Calculated properties

We ran transition-state theory on PBE0-D3(BJ) on the gas-phase reaction BMe3 + H2O → BMe2(OH) + CH4 (remark: not checked against measurements; the barrier from the reactants' complex may be much higher) and found that its log10 of the reaction frequency per molecule (s⁻¹) in 100 Pa of co-reactant at 200 °C is -6.8, its log10 of the reaction frequency per molecule (s⁻¹) in 100 Pa of co-reactant at 300 °C is -5.1 and its log10 of the reaction frequency per molecule (s⁻¹) in 100 Pa of co-reactant at 400 °C is -4.0.
We ran transition-state theory on ωB97M(2)//PBE0-D3(BJ) on the gas-phase reaction La(OEt)3 + H2O → La(OH)(OEt)2 + EtOH (remark: not checked against measurements; the saddle lies below the separated products; the reactants first form a complex; the barrier from the reactants' complex may be much higher) and found that its log10 of the reaction frequency per molecule (s⁻¹) in 100 Pa of co-reactant at 400 °C is 6.7.
When the gas-phase reaction Te(NEtMe)2 + H2O → Te(NEtMe)(OH) + HNEtMe is calculated with transition-state theory on ωB97M-V//PBE0-D3(BJ) (remark: not checked against measurements; the barrier from the reactants' complex may be much higher), the log10 of the reaction frequency per molecule (s⁻¹) in 100 Pa of co-reactant at 200 °C is -1.8, the log10 of the reaction frequency per molecule (s⁻¹) in 100 Pa of co-reactant at 300 °C is -1.1 and the log10 of the reaction frequency per molecule (s⁻¹) in 100 Pa of co-reactant at 400 °C is -0.5.
When the gas-phase reaction GeBr4 + H2S → GeBr3(SH) + HBr is calculated with transition-state theory on ωB97M-V//PBE0-D3(BJ) (remark: not checked against measurements; the barrier from the reactants' complex may be much higher), the log10 of the reaction frequency per molecule (s⁻¹) in 100 Pa of co-reactant at 200 °C is -12.0, the log10 of the reaction frequency per molecule (s⁻¹) in 100 Pa of co-reactant at 300 °C is -9.4 and the log10 of the reaction frequency per molecule (s⁻¹) in 100 Pa of co-reactant at 400 °C is -7.5.
When the gas-phase reaction Zr(NMe2)4 + H2O → Zr(NMe2)3(OH) + HNMe2 is calculated with transition-state theory on PBE0-D3(BJ) (remark: not checked against measurements; the reactants first form a complex; the barrier from the reactants' complex may be much higher), the log10 of the reaction frequency per molecule (s⁻¹) in 100 Pa of co-reactant at 200 °C is 5.2, the log10 of the reaction frequency per molecule (s⁻¹) in 100 Pa of co-reactant at 300 °C is 4.7 and the log10 of the reaction frequency per molecule (s⁻¹) in 100 Pa of co-reactant at 400 °C is 4.4.
We ran transition-state theory on r2SCAN-D4//PBE0-D3(BJ) on the gas-phase reaction NbCl5 + HF → NbFCl4 + HCl (remark: not checked against measurements; the barrier from the reactants' complex may be much higher) and found that its log10 of the reaction frequency per molecule (s⁻¹) in 100 Pa of co-reactant at 200 °C is 4.1, its log10 of the reaction frequency per molecule (s⁻¹) in 100 Pa of co-reactant at 300 °C is 3.9 and its log10 of the reaction frequency per molecule (s⁻¹) in 100 Pa of co-reactant at 400 °C is 3.8.
We ran transition-state theory on PBE0-D3(BJ) on the gas-phase reaction Cu(acac)2 + HF → CuF(acac) + Hacac (acac: acetylacetonato) (remark: not checked against measurements; the saddle lies below the separated products; the barrier from the reactants' complex may be much higher) and found that its log10 of the reaction frequency per molecule (s⁻¹) in 100 Pa of co-reactant at 200 °C is 1.6, its log10 of the reaction frequency per molecule (s⁻¹) in 100 Pa of co-reactant at 300 °C is 1.9 and its log10 of the reaction frequency per molecule (s⁻¹) in 100 Pa of co-reactant at 400 °C is 2.0.
We ran transition-state theory on ωB97M(2)//PBE0-D3(BJ) on the gas-phase reaction MoOBr4 + H2 → Mo(O)HBr3 + HBr (remark: not checked against measurements) and found that its log10 of the reaction frequency per molecule (s⁻¹) in 100 Pa of co-reactant at 200 °C is -9.2, its log10 of the reaction frequency per molecule (s⁻¹) in 100 Pa of co-reactant at 300 °C is -6.9 and its log10 of the reaction frequency per molecule (s⁻¹) in 100 Pa of co-reactant at 400 °C is -5.3.
We ran transition-state theory on PBE0-D3(BJ) on the gas-phase reaction TiI4 + SiH4 → TiHI3 + SiH3I (remark: not checked against measurements; the saddle lies below the separated products) and found that its log10 of the reaction frequency per molecule (s⁻¹) in 100 Pa of co-reactant at 200 °C is -7.2, its log10 of the reaction frequency per molecule (s⁻¹) in 100 Pa of co-reactant at 300 °C is -5.4 and its log10 of the reaction frequency per molecule (s⁻¹) in 100 Pa of co-reactant at 400 °C is -4.1.
We ran transition-state theory on CCSD(T)//PBE0-D3(BJ) on the gas-phase reaction InMe2(OiPr) + NH3 → InMe2(NH2) + iPrOH (remark: not checked against measurements; the saddle lies below the separated products; the reactants first form a complex; the barrier from the reactants' complex may be much higher) and found that its log10 of the reaction frequency per molecule (s⁻¹) in 100 Pa of co-reactant at 200 °C is 4.9, its log10 of the reaction frequency per molecule (s⁻¹) in 100 Pa of co-reactant at 300 °C is 4.4 and its log10 of the reaction frequency per molecule (s⁻¹) in 100 Pa of co-reactant at 400 °C is 4.0.
When the gas-phase reaction In(OtBu)3 + H2O → In(OH)(OtBu)2 + tBuOH is calculated with transition-state theory on PBE0-D3(BJ) (remark: not checked against measurements; the saddle lies below the separated products; the reactants first form a complex; the barrier from the reactants' complex may be much higher; at the collision or kT/h limit), the log10 of the reaction frequency per molecule (s⁻¹) in 100 Pa of co-reactant at 300 °C is 6.9.
When the gas-phase reaction PtMe2(cod) + H2O → PtMe(OH)(cod) + CH4 (cod: 1,5-cyclooctadiene) is calculated with transition-state theory on r2SCAN-D4//PBE0-D3(BJ) (remark: not checked against measurements; the barrier from the reactants' complex may be much higher), the log10 of the reaction frequency per molecule (s⁻¹) in 100 Pa of co-reactant at 200 °C is -10.4, the log10 of the reaction frequency per molecule (s⁻¹) in 100 Pa of co-reactant at 300 °C is -8.2 and the log10 of the reaction frequency per molecule (s⁻¹) in 100 Pa of co-reactant at 400 °C is -6.6.
When the gas-phase reaction IrF6 + NH3 → IrF5(NH2) + HF is calculated with transition-state theory on CCSD(T)//PBE0-D3(BJ) (remark: not checked against measurements; the barrier from the reactants' complex may be much higher), the log10 of the reaction frequency per molecule (s⁻¹) in 100 Pa of co-reactant at 200 °C is -4.7, the log10 of the reaction frequency per molecule (s⁻¹) in 100 Pa of co-reactant at 300 °C is -3.0 and the log10 of the reaction frequency per molecule (s⁻¹) in 100 Pa of co-reactant at 400 °C is -1.7.
When the gas-phase reaction RhF3 + SiH4 → RhHF2 + SiH3F is calculated with transition-state theory on ωB97M(2)//ωB97M-V (remark: not checked against measurements; the reactants first form a complex; oxidative addition wasn't searched), the log10 of the reaction frequency per molecule (s⁻¹) in 100 Pa of co-reactant at 400 °C is 6.6.
When the gas-phase reaction SnEt4 + HF → SnEt3F + C2H6 is calculated with transition-state theory on r2SCAN-D4//PBE0-D3(BJ) (remark: not checked against measurements; the barrier from the reactants' complex may be much higher), the log10 of the reaction frequency per molecule (s⁻¹) in 100 Pa of co-reactant at 200 °C is -3.6, the log10 of the reaction frequency per molecule (s⁻¹) in 100 Pa of co-reactant at 300 °C is -2.4 and the log10 of the reaction frequency per molecule (s⁻¹) in 100 Pa of co-reactant at 400 °C is -1.6.
When the gas-phase reaction Ca(Me-amd)2 + H2O → Ca(OH)(Me-amd) + HMe-amd (Me-amd: N,N'-dimethylacetamidinato) is calculated with transition-state theory on r2SCAN-D4//PBE0-D3(BJ) (remark: not checked against measurements; the saddle lies below the separated products; the reactants first form a complex; the barrier from the reactants' complex may be much higher), the log10 of the reaction frequency per molecule (s⁻¹) in 100 Pa of co-reactant at 200 °C is 5.1, the log10 of the reaction frequency per molecule (s⁻¹) in 100 Pa of co-reactant at 300 °C is 5.8 and the log10 of the reaction frequency per molecule (s⁻¹) in 100 Pa of co-reactant at 400 °C is 6.3.
When the gas-phase reaction In(OtBu)3 + H2S → In(OtBu)2(SH) + tBuOH is calculated with transition-state theory on r2SCAN-D4//PBE0-D3(BJ) (remark: not checked against measurements; the saddle lies below the separated products; the reactants first form a complex; the barrier from the reactants' complex may be much higher; at the collision or kT/h limit), the log10 of the reaction frequency per molecule (s⁻¹) in 100 Pa of co-reactant at 200 °C is 6.8 and the log10 of the reaction frequency per molecule (s⁻¹) in 100 Pa of co-reactant at 300 °C is 6.8.
When the gas-phase reaction MoOCl3 + NH3 → MoOCl2(NH2) + HCl is calculated with transition-state theory on r2SCAN-D4//PBE0-D3(BJ) (remark: not checked against measurements; the saddle lies below the separated products; the barrier from the reactants' complex may be much higher), the log10 of the reaction frequency per molecule (s⁻¹) in 100 Pa of co-reactant at 200 °C is -1.8, the log10 of the reaction frequency per molecule (s⁻¹) in 100 Pa of co-reactant at 300 °C is -1.0 and the log10 of the reaction frequency per molecule (s⁻¹) in 100 Pa of co-reactant at 400 °C is -0.4.
We ran transition-state theory on CCSD(T)//PBE0-D3(BJ) on the gas-phase reaction SbH3 + HF → SbH2F + H2 (remark: not checked against measurements; the barrier from the reactants' complex may be much higher) and found that its log10 of the reaction frequency per molecule (s⁻¹) in 100 Pa of co-reactant at 200 °C is -13.8, its log10 of the reaction frequency per molecule (s⁻¹) in 100 Pa of co-reactant at 300 °C is -10.6 and its log10 of the reaction frequency per molecule (s⁻¹) in 100 Pa of co-reactant at 400 °C is -8.4.
When the gas-phase reaction IrCp(chd) + NH3 → Ir(NH2)(chd) + CpH (chd: 1,3-cyclohexadiene) is calculated with transition-state theory on ωB97M-V//PBE0-D3(BJ) (remark: not checked against measurements; the saddle lies below the separated products; the barrier from the reactants' complex may be much higher), the log10 of the reaction frequency per molecule (s⁻¹) in 100 Pa of co-reactant at 200 °C is -17.3, the log10 of the reaction frequency per molecule (s⁻¹) in 100 Pa of co-reactant at 300 °C is -13.9 and the log10 of the reaction frequency per molecule (s⁻¹) in 100 Pa of co-reactant at 400 °C is -11.5.
We ran transition-state theory on ωB97M(2)//PBE0-D3(BJ) on the gas-phase reaction TiCp2Me2 + NH3 → TiCpMe2(NH2) + CpH (remark: not checked against measurements; the barrier from the reactants' complex may be much higher) and found that its log10 of the reaction frequency per molecule (s⁻¹) in 100 Pa of co-reactant at 200 °C is -15.0, its log10 of the reaction frequency per molecule (s⁻¹) in 100 Pa of co-reactant at 300 °C is -11.8 and its log10 of the reaction frequency per molecule (s⁻¹) in 100 Pa of co-reactant at 400 °C is -9.6.
When the gas-phase reaction Ga(iPr)3 + NH3 → Ga(iPr)2(NH2) + C3H8 is calculated with transition-state theory on CCSD(T)//PBE0-D3(BJ) (remark: not checked against measurements; the barrier from the reactants' complex may be much higher), the log10 of the reaction frequency per molecule (s⁻¹) in 100 Pa of co-reactant at 200 °C is -4.8, the log10 of the reaction frequency per molecule (s⁻¹) in 100 Pa of co-reactant at 300 °C is -3.5 and the log10 of the reaction frequency per molecule (s⁻¹) in 100 Pa of co-reactant at 400 °C is -2.6.
We ran transition-state theory on ωB97M-V//PBE0-D3(BJ) on the gas-phase reaction InMe3 + H2O → InMe2(OH) + CH4 (remark: not checked against measurements; the barrier from the reactants' complex may be much higher) and found that its log10 of the reaction frequency per molecule (s⁻¹) in 100 Pa of co-reactant at 200 °C is -1.9, its log10 of the reaction frequency per molecule (s⁻¹) in 100 Pa of co-reactant at 300 °C is -1.0 and its log10 of the reaction frequency per molecule (s⁻¹) in 100 Pa of co-reactant at 400 °C is -0.4.
When the gas-phase reaction Ta(NEt2)5 + HF → TaF(NEt2)4 + HNEt2 is calculated with transition-state theory on ωB97M-V//PBE0-D3(BJ) (remark: not checked against measurements; the barrier from the reactants' complex may be much higher), the log10 of the reaction frequency per molecule (s⁻¹) in 100 Pa of co-reactant at 200 °C is 1.6, the log10 of the reaction frequency per molecule (s⁻¹) in 100 Pa of co-reactant at 300 °C is 1.7 and the log10 of the reaction frequency per molecule (s⁻¹) in 100 Pa of co-reactant at 400 °C is 1.8.